DFT results

formula  case  functional  remark  result
a 5-layer stack of BN in Ab Ba Ac Ca Ac stacking  sites lettered from the bottom, anions in capitals  rev-vdW-DF2  not checked against measurements  interlayer gap d between layers 1 and 2 from the bottom, measured between facing atomic planes 3.284 Å; interlayer gap d between layers 2 and 3 from the bottom, measured between facing atomic planes 3.260 Å; interlayer gap d between layers 3 and 4 from the bottom, measured between facing atomic planes 3.275 Å; interlayer gap d between layers 4 and 5 from the bottom, measured between facing atomic planes 3.284 Å
a 6-layer stack of WSe2 in AbA BcB CaC AbA BcB CaC stacking  sites lettered from the bottom, anions in capitals  r²SCAN+rVV10  -  interlayer gap d between layers 1 and 2 from the bottom, measured between facing atomic planes 3.273 Å; interlayer gap d between layers 2 and 3 from the bottom, measured between facing atomic planes 3.267 Å; interlayer gap d between layers 3 and 4 from the bottom, measured between facing atomic planes 3.266 Å; interlayer gap d between layers 4 and 5 from the bottom, measured between facing atomic planes 3.266 Å; interlayer gap d between layers 5 and 6 from the bottom, measured between facing atomic planes 3.274 Å
a 4-layer stack of MoS2 in AbA CaC AcA CbC stacking  sites lettered from the bottom, anions in capitals  rev-vdW-DF2  not checked against measurements  interlayer gap d between layers 1 and 2 from the bottom, measured between facing atomic planes 3.019 Å; interlayer gap d between layers 2 and 3 from the bottom, measured between facing atomic planes 3.041 Å; interlayer gap d between layers 3 and 4 from the bottom, measured between facing atomic planes 3.019 Å
AbA/BcB/CaC/AbA/BcB-stacked 5L WS₂  anion positions in capital letters, lowest atomic plane first  r²SCAN+rVV10  -  interlayer gap d between layers 1 and 2 from the bottom, measured between facing atomic planes 3.131 Å; interlayer gap d between layers 2 and 3 from the bottom, measured between facing atomic planes 3.120 Å; interlayer gap d between layers 3 and 4 from the bottom, measured between facing atomic planes 3.120 Å; interlayer gap d between layers 4 and 5 from the bottom, measured between facing atomic planes 3.131 Å
stack of MoSe2, WSe2 and WSe2 (bottom to top) in AbA BaB CbC stacking  registry given bottom first, anions in caps, strained to a shared lattice constant a  rev-vdW-DF2  not checked against measurements  interlayer gap d between layers 1 and 2 from the bottom, measured between facing atomic planes 3.167 Å; interlayer gap d between layers 2 and 3 from the bottom, measured between facing atomic planes 3.184 Å